First-principles data

Cu3Al (Pmmn), free-standing 1.47 nm thick (100) film, with the a axis shorter than b, 7 atomic layers
functional: r2SCAN
geometry-optimised interlayer separation (layers 1 and 2 from the top): 2.106 Å
geometry-optimised interlayer separation (layers 2 and 3 from the top): 2.089 Å
geometry-optimised interlayer separation (layers 3 and 4 from the top): 2.090 Å